Simulation summary

crystal, case, theory, remark, result
Σ19 (331)[1-10] symmetric tilt grain boundary in fcc Rh, -, PBEsol + Landauer transport, the same calculation in r2SCAN missed its lab check, specific resistance 0.453 fΩ m²; electron reflection coefficient R (mean) 50.7 %; Landauer conductance per unit cross-sectional area 1.120 ×10¹⁵ S/m²
bcc W(110) / C54 TiSi2(001) junction, "stacking order from bottom to top, 11:4 coincidence of surface cells, maximum strain 1.7%, 12° twist between close-packed rows of successive crystals, axes chosen so that a < b < c", PBEsol + Landauer transport, the same calculation in r2SCAN missed its lab check on sharp joins of pure metals; an idealized interface, "specific resistance 1.95 fΩ m²; electron reflection coefficient R (mean), bottom W side incidence 67.0 %; R̄ for electrons incident from the upper TiSi₂ 45.5 %; Landauer conductance per unit cross-sectional area 0.2891 ×10¹⁵ S/m²"
Σ43 (335)[1-10] symmetric tilt grain boundary in bcc Ta, -, r2SCAN + Landauer transport, this method missed its lab check; a lower structure may exist; may depend on the cell's size, specific resistance 0.559 fΩ m²; electron reflection coefficient R (mean) 49.0 %; Landauer conductance per unit cross-sectional area 0.8769 ×10¹⁵ S/m²
"Ru(0001)/C/Ru(0001) sandwich (hcp Ru, 3.5 C atoms per nm²)", "listed in order from bottom to top, close-packed rows aligned in plane", LAK + Landauer transport, the same calculation in r2SCAN missed its lab check on sharp joins of pure metals; an idealized interface, specific resistance 0.414 fΩ m²; electron reflection coefficient R (mean) 41.4 %; Landauer conductance per unit cross-sectional area 1.001 ×10¹⁵ S/m²
Σ37 (743)[-111] symmetric tilt grain boundary in fcc Al, -, PBEsol + Landauer transport, the same calculation in r2SCAN missed its lab check, specific resistance 0.311 fΩ m²; electron reflection coefficient R (mean) 31.7 %; Landauer conductance per unit cross-sectional area 1.018 ×10¹⁵ S/m²
bcc Ta(110) / Al-terminated θ-CuAl2(110) junction, "bottom-up sequence, lattice matching 10:4 (surface cells), largest strain 1.4%, in-plane rotation of close-packed rows 3° per successive crystal", LAK + Landauer transport, the same calculation in r2SCAN missed its lab check on sharp joins of pure metals; an idealized interface; may not be converged; a lower structure may exist, "specific resistance 1.33 fΩ m²; electron reflection coefficient R (mean), bottom Ta side incidence 71.9 %; R̄ for electrons incident from the upper CuAl₂ 48.6 %; Landauer conductance per unit cross-sectional area 0.4532 ×10¹⁵ S/m²"
Ta-terminated rock-salt TaN(111) / Si-terminated fluorite CoSi2(111) junction, "bottom-up sequence, lattice matching 13:9 (surface cells), largest strain 0.3%, in-plane rotation of close-packed rows 14° per successive crystal", LAK + Landauer transport, the same calculation in r2SCAN missed its lab check on sharp joins of pure metals; an idealized interface, specific resistance 2.13 fΩ m²; average electron backscattering probability at the interface for incidence from the lower TaN 80.3 %; R̄ for electrons incident from the upper CoSi₂ 59.9 %; Landauer conductance per unit cross-sectional area 0.3293 ×10¹⁵ S/m²
(202̄5) symmetric tilt grain boundary about the [12̄10] axis in hcp Re, -, r2SCAN + Landauer transport, this method missed its lab check; a lower structure may exist, specific resistance 0.892 fΩ m²; electron reflection coefficient R (mean) 54.8 %; Landauer conductance per unit cross-sectional area 0.6141 ×10¹⁵ S/m²
the C11b MoSi2(110) / 3 atomic planes of N-terminated rock-salt TiN(111) / C11b MoSi2(110) junction, "listed from the bottom up, matched at 3:7:3 surface cells, strained by up to 0.8%, each crystal's close-packed rows turned from the last one's by 19° then 19°", PBEsol + Landauer transport, "the same calculation in r2SCAN missed its lab check on sharp joins of pure metals; an idealized interface; sensitive to the cell, as the crystal has few channels", specific resistance 15.7 fΩ m²; electron reflection coefficient R (mean) 65.7 %; Landauer conductance per unit cross-sectional area 0.04191 ×10¹⁵ S/m²
(112̄5) symmetric tilt grain boundary about the [11̄00] axis in hcp Ti, -, PBEsol + Landauer transport, the same calculation in r2SCAN missed its lab check; a lower structure may exist; may depend on the cell's size; its magnetic state is unsure, specific resistance 3.52 fΩ m²; electron reflection coefficient R (mean) 70.9 %; Landauer conductance per unit cross-sectional area 0.2011 ×10¹⁵ S/m²
Σ5 (001) twist grain boundary in C11b MoSi2, -, r2SCAN + Landauer transport, "this method missed its lab check on pure metals' clean boundaries; sensitive to the cell, as the crystal has few channels; may not be converged", specific resistance 48.0 fΩ m²; electron reflection coefficient R (mean) 85.2 %; Landauer conductance per unit cross-sectional area 0.01776 ×10¹⁵ S/m²
(023) twin interface in C54-phase TiSi₂, with a the shortest axis and c the longest, r2SCAN + Landauer transport, this method missed its lab check on pure metals' clean boundaries, specific resistance 2.04 fΩ m²; electron reflection coefficient R (mean) 55.0 %; Landauer conductance per unit cross-sectional area 0.2691 ×10¹⁵ S/m²